Simulation summary

Calculations on gaseous Rh(PF3)⁺ (triplet, cation of: (trifluorophosphine)rhodium) with ωB97X-D3(BJ) yield a Rh-P distance of 2.253 Å. Calculations on gaseous Rh(PF3)4⁺ (singlet, cation of: tetrakis(trifluorophosphine)rhodium) with ωB97X-D3(BJ) yield a Rh-P distance (center to ligand) of 2.254 Å, a smallest P-Rh-P angle of 90 degrees and a largest P-Rh-P angle of 174 degrees.